Simulation summary

Q: What does r²SCAN give for Hg2Li2TeO6 (space group C2/m)?
A: The electrons per atom (filled shells, O 2p) is 5.1 and the band centre from the valence band top (filled shells, O 2p) is -2.18 eV.

Task: estimate the r2SCAN+rVV10 result for TlAuCl2 (space group R-3m).
Answer: electrons per atom (filled shells, Tl 6s) 1.9, band centre from the valence band top (filled shells, Tl 6s) -3.59 eV, electrons per atom (filled shells, Tl 6p) 0.8, electrons per atom (filled shells, Au 5d) 9.6, band centre from the valence band top (filled shells, Au 5d) -1.61 eV and electrons per atom (filled shells, Cl 3p) 5.4

Q: What does r²SCAN give for stannite copper magnesium tin selenide?
A: The electrons per atom (filled shells, Cu 3d) is 9.8, the band centre from the valence band top (filled shells, Cu 3d) is -1.76 eV, the electrons per atom (filled shells, Sn 5s) is 1.3, the band centre from the valence band top (filled shells, Sn 5s) is -8.57 eV, the electrons per atom (filled shells, Sn 5p) is 2.0 and the electrons per atom (filled shells, Se 4p) is 4.8.

Task: estimate the r2SCAN+rVV10 result for Ag2HgGeTe2Se2 (space group C2).
Answer: electrons per atom (filled shells, Ag 4d) 9.9, band centre from the valence band top (filled shells, Ag 4d) -3.82 eV, electrons per atom (filled shells, Hg 5d) 10, band centre from the valence band top (filled shells, Hg 5d) -7.06 eV, electrons per atom (filled shells, Ge 4s) 1.4 and band centre from the valence band top (filled shells, Ge 4s) -9.74 eV

Task: estimate the r²SCAN result for Bi6TiO8(PO4)2 (space group C2).
Answer: electrons per atom (filled shells, Bi 6s) 1.8, band centre from the valence band top (filled shells, Bi 6s) -7.86 eV, electrons per atom (filled shells, Bi 6p) 1.3, band centre from the valence band top (filled shells, Bi 6p) -3.33 eV, electrons per atom (filled shells, Ti 3d) 2.0 and band centre from the valence band top (filled shells, Ti 3d) -3.42 eV

Task: estimate the r²SCAN result for RhNi3La2Si4 (space group P-4m2).
Answer: electrons per atom (filled shells, La 5d) 2.4, band centre from the Fermi level (filled shells, La 5d) -2.93 eV, electrons per atom (filled shells, La 4f) 0.2, band centre from the Fermi level (filled shells, La 4f) -2.07 eV, electrons per atom (filled shells, Ni 3d) 8.8 and band centre from the Fermi level (filled shells, Ni 3d) -2.30 eV

Q: What does r2SCAN+U give for NaMnFe2P3O12 (space group C2/c)?
A: The electrons per atom (filled shells, Mn 3d) is 5.2, the band centre from the valence band top (filled shells, Mn 3d) is -1.84 eV, the electrons per atom (filled shells, Fe 3d) is 5.6, the band centre from the valence band top (filled shells, Fe 3d) is -6.67 eV, the electrons per atom (filled shells, P 3p) is 1.0 and the band centre from the valence band top (filled shells, P 3p) is -6.05 eV.

Task: estimate the r²SCAN result for CuH4P2O6 (space group P21/c).
Answer: electrons per atom (filled shells, Cu 3d) 9.2, band centre from the valence band top (filled shells, Cu 3d) -1.75 eV, electrons per atom (filled shells, H 1s) 0.7, band centre from the valence band top (filled shells, H 1s) -5.65 eV, electrons per atom (filled shells, P 3p) 1.5 and band centre from the valence band top (filled shells, P 3p) -6.17 eV

Q: What does r²SCAN give for VNbCAs (space group P-3m1)?
A: The electrons per atom (filled shells, Nb 4d) is 4.1, the band centre from the Fermi level (filled shells, Nb 4d) is -3.83 eV, the electrons per atom (filled shells, V 3d) is 3.9, the band centre from the Fermi level (filled shells, V 3d) is -2.84 eV, the electrons per atom (filled shells, C 2p) is 3.3 and the band centre from the Fermi level (filled shells, C 2p) is -4.62 eV.

Task: estimate the r²SCAN result for RuMgLa2O6 (space group R-3).
Answer: electrons per atom (filled shells, La 5d) 1.2, band centre from the valence band top (filled shells, La 5d) -4.40 eV, electrons per atom (filled shells, La 4f) 0.2, band centre from the valence band top (filled shells, La 4f) -3.46 eV, electrons per atom (filled shells, Ru 4d) 5.8 and band centre from the valence band top (filled shells, Ru 4d) -4.01 eV

Q: What does r2SCAN+U give for V2O2F3 (space group P-1)?
A: The electrons per atom (filled shells, V 3d) is 2.9, the band centre from the valence band top (filled shells, V 3d) is -3.25 eV, the electrons per atom (filled shells, O 2p) is 4.9, the band centre from the valence band top (filled shells, O 2p) is -4.37 eV, the electrons per atom (filled shells, F 2p) is 5.6 and the band centre from the valence band top (filled shells, F 2p) is -5.11 eV.

Task: estimate the r2SCAN+rVV10 result for ReTlOBr4 (space group C2/m).
Answer: electrons per atom (filled shells, O 2p) 4.7, band centre from the Fermi level (filled shells, O 2p) -5.69 eV, electrons per atom (filled shells, Br 4p) 5.2 and band centre from the Fermi level (filled shells, Br 4p) -3.02 eV

Q: What does r²SCAN give for CuCrTiS4 (space group Ima2)?
A: The electrons per atom (filled shells, Cu 3d) is 9.6, the band centre from the Fermi level (filled shells, Cu 3d) is -2.30 eV, the electrons per atom (filled shells, Cr 3d) is 4.7, the band centre from the Fermi level (filled shells, Cr 3d) is -2.65 eV, the electrons per atom (filled shells, Ti 3d) is 2.6 and the band centre from the Fermi level (filled shells, Ti 3d) is -3.49 eV.

Task: estimate the r²SCAN result for Ti4C3N (space group Pm-3m).
Answer: electrons per atom (filled shells, Ti 3d) 2.6, band centre from the Fermi level (filled shells, Ti 3d) -3.66 eV, electrons per atom (filled shells, C 2p) 3.3, band centre from the Fermi level (filled shells, C 2p) -3.51 eV, electrons per atom (filled shells, N 2p) 4.2 and band centre from the Fermi level (filled shells, N 2p) -4.92 eV

Task: estimate the r²SCAN result for Cr2Sr6Li2ON8 (space group P-1).
Answer: electrons per atom (filled shells, Cr 3d) 4.2, band centre from the valence band top (filled shells, Cr 3d) -3.19 eV, electrons per atom (filled shells, O 2p) 5.4, band centre from the valence band top (filled shells, O 2p) -1.98 eV, electrons per atom (filled shells, N 2p) 4.4 and band centre from the valence band top (filled shells, N 2p) -1.91 eV

Task: estimate the r²SCAN result for Sn3Zn6Sc2 (space group P-62m).
Answer: electrons per atom (filled shells, Sn 5p) 3.8 and band centre from the Fermi level (filled shells, Sn 5p) -3.30 eV

Task: estimate the r2SCAN+rVV10 result for BaK6I8 (space group Fm-3m).
Answer: electrons per atom (filled shells, K 3p) 6.0, band centre from the valence band top (filled shells, K 3p) -12.26 eV, electrons per atom (filled shells, Ba 5p) 6.0, band centre from the valence band top (filled shells, Ba 5p) -11.65 eV, electrons per atom (filled shells, I 5p) 5.7 and band centre from the valence band top (filled shells, I 5p) -0.58 eV

Task: estimate the r²SCAN result for Pt2YLa (space group Amm2).
Answer: electrons per atom (filled shells, La 5d) 2.2, band centre from the Fermi level (filled shells, La 5d) -2.88 eV, electrons per atom (filled shells, La 4f) 0.2, band centre from the Fermi level (filled shells, La 4f) -2.50 eV, electrons per atom (filled shells, Y 4d) 1.9 and band centre from the Fermi level (filled shells, Y 4d) -2.63 eV

Task: estimate the r²SCAN result for Mg2Ba3 (space group P-3m1).
Answer: electrons per atom (filled shells, Ba 5p) 6.0 and band centre from the Fermi level (filled shells, Ba 5p) -14.59 eV

Task: estimate the r²SCAN result for ordered LaGe0.5Si0.5 (space group C2/m).
Answer: electrons per atom (filled shells, Ge 4p) 2.8, band centre from the Fermi level (filled shells, Ge 4p) -2.34 eV, electrons per atom (filled shells, Si 3p) 2.8 and band centre from the Fermi level (filled shells, Si 3p) -2.48 eV

Task: estimate the r²SCAN result for Al4In3Sr11 (space group Fm-3m).
Answer: electrons per atom (filled shells, In 5s) 1.7, band centre from the Fermi level (filled shells, In 5s) -5.08 eV, electrons per atom (filled shells, In 5p) 3.5, band centre from the Fermi level (filled shells, In 5p) -0.89 eV, electrons per atom (filled shells, Al 3p) 2.9 and band centre from the Fermi level (filled shells, Al 3p) -1.77 eV

Task: estimate the r²SCAN result for MoW5 (space group Cmmm).
Answer: electrons per atom (filled shells, W 5d) 4.9, band centre from the Fermi level (filled shells, W 5d) -3.22 eV, electrons per atom (filled shells, Mo 4d) 5.2 and band centre from the Fermi level (filled shells, Mo 4d) -3.12 eV

Q: What does r²SCAN give for InAuHf (space group I4/mmm)?
A: The electrons per atom (filled shells, Hf 5d) is 3.0, the band centre from the Fermi level (filled shells, Hf 5d) is -2.12 eV, the electrons per atom (filled shells, Au 5d) is 9.5, the band centre from the Fermi level (filled shells, Au 5d) is -5.40 eV, the electrons per atom (filled shells, In 5s) is 1.2 and the band centre from the Fermi level (filled shells, In 5s) is -5.59 eV.

Task: estimate the r²SCAN result for Sc2V3Ge4 (space group P21/c).
Answer: electrons per atom (filled shells, Ge 4p) 3.1 and band centre from the Fermi level (filled shells, Ge 4p) -3.26 eV